Calculated properties

clean GaN(10-10), reaction GeH4(g) → GeH3* + H* (dissociative adsorption; GeH3 goes to the N atom and H to the Ga atom) at two top atoms that face each other across a trough (bare Ga and bare N), 1.32 nm² cell
functional: r²SCAN+rVV10
Bader charge of the reacting Ga atom at the transition state: 1.56 e
Bader charge of the reacting N atom at the transition state: -1.58 e
Bader charge of the reacting Ge atom at the transition state: 1.47 e
Bader charge of the reacting H atom at the transition state: -0.43 e